DFT results

According to RPBE on rescaled r²SCAN geometries, a freestanding [111]-oriented nanowire, 0.44 nm in diameter, of osmium monosilicide (Pm-3m, no. 221) (6-atom Os3Si3 repeat unit) has a largest atomic moment, m_max of 0.83 μB, a lowest signed atom-resolved magnetic moment (positive along the largest moment) of -0.04 μB and a summed site magnetic moments Σm_i per 6-atom cell of 2.35 μB.
At the r²SCAN level, (100) cleavage through a layer of substitutional V on Ti sites in titanium(III) nitride (Fm-3m, no. 225) (1 V per 4 primitive 2D cells (2.79 nm⁻²), neutral cell, cleavage plane between layers 2.12 Å apart, both faces expose Ti and N) shows a max. atomic magnetic moment (rigid opening displacement δ = 0.25 Å) of 1.60 μB, a max. atomic magnetic moment (rigid opening displacement δ = 0.38 Å) of 1.63 μB, a max. atomic magnetic moment (rigid opening displacement δ = 0.45 Å) of 1.64 μB, a max. atomic magnetic moment (rigid opening displacement δ = 0.65 Å) of 1.66 μB, a max. atomic magnetic moment (rigid opening displacement δ = 0.9 Å) of 1.66 μB and a max. atomic magnetic moment (rigid opening displacement δ = 1.4 Å) of 1.66 μB.
According to PBEsol on rescaled r²SCAN geometries, a freestanding [110]-oriented nanowire, 0.58 nm in diameter, of triniobium aluminide (Pm-3n, no. 223) (11-atom Al3Nb8 repeat unit) (remark: partly reconstructed from the ideal cut; functionals differ widely on its moments) has a largest atomic moment, m_max of 0.07 μB, a lowest signed atom-resolved magnetic moment (positive along the largest moment) of 0.00 μB and a summed site magnetic moments Σm_i per 11-atom cell of 0.16 μB.
According to r²SCAN, (211) cleavage of titanium(IV) carbide (Fm-3m, no. 225) (C- and Ti-terminated fracture surfaces, with the atoms of one atomic plane partitioned between them) (remark: r2SCAN probably overstates the clean faces' magnetism; this cut was chosen for its relaxed work, and a flat one may break fewer bonds) has a max. atomic magnetic moment (rigid opening displacement δ = 1.4 Å) of 0.27 μB, a max. atomic magnetic moment (rigid opening displacement δ = 1.9 Å) of 0.50 μB, a max. atomic magnetic moment (rigid opening displacement δ = 2.6 Å) of 0.74 μB, a max. atomic magnetic moment (rigid opening displacement δ = 3.6 Å) of 0.76 μB and a largest local moment μ_max in the unrelaxed, widely separated halves of 0.76 μB.
According to r²SCAN, (01-12) cleavage of carborundum (P6_3mc, no. 186) (4H polytype, a corrugated cut whose sides interlock by 0.10 Å, with C outermost on one side and Si on the other) (remark: may depend on the slab's thickness) has a largest local moment μ_max in the unrelaxed, widely separated halves of 0.89 μB.
At the r²SCAN level, cleavage on the (110) plane of Ir (Fm-3m) (cut between atomic planes 1.36 Å apart) (remark: r2SCAN probably overstates the clean faces' magnetism) shows a max. atomic magnetic moment (rigid opening displacement δ = 3.6 Å) of 0.57 μB and a largest local moment μ_max in the unrelaxed, widely separated halves of 0.61 μB.
At the r²SCAN level, a free-standing 0.63 nm diameter [110] nanowire of Os2Al3 (I4/mmm) (10 atoms per repeat, as Al6Os4) (remark: magnetic here, unlike the bulk, perhaps spuriously; functionals differ widely on its moments; another spin state competes) shows a largest atomic moment, m_max of 0.10 μB, a lowest signed atom-resolved magnetic moment (positive along the largest moment) of 0.00 μB and a summed site magnetic moments Σm_i per 10-atom cell of 0.40 μB.
According to r²SCAN, a freestanding [0001]-oriented nanowire, 0.46 nm in diameter, of rhenium (P6_3/mmc, no. 194) (periodic cell containing 5 atoms) (remark: the relaxation wasn't fully converged; magnetic here, unlike the bulk, perhaps spuriously; a lower magnetic state may have been missed) has a largest atomic moment, m_max of 0.53 μB, a lowest signed atom-resolved magnetic moment (positive along the largest moment) of -0.50 μB and a summed site magnetic moments Σm_i per 5-atom cell of 0.81 μB.
At the PBEsol on rescaled r²SCAN geometries level, a freestanding 0.46 nm thick membrane with (0001) surface orientation, made of titanium (P6_3/mmc, no. 194) (2-layer slab) shows a largest atomic moment, m_max of 0.51 μB, a lowest signed atom-resolved magnetic moment (positive along the largest moment) of -0.51 μB and a summed site magnetic moments Σm_i per 2-atom cell of 0.00 μB.
According to RPBE on rescaled r²SCAN geometries, a free-standing 1.28 nm diameter [100] nanowire of TiAl (P4/mmm) (indices of the four-atom cell, 32 atoms per repeat, as Al16Ti16) has a largest atomic moment, m_max of 1.19 μB, a lowest signed atom-resolved magnetic moment (positive along the largest moment) of -0.97 μB and a summed site magnetic moments Σm_i per 32-atom cell of 0.46 μB.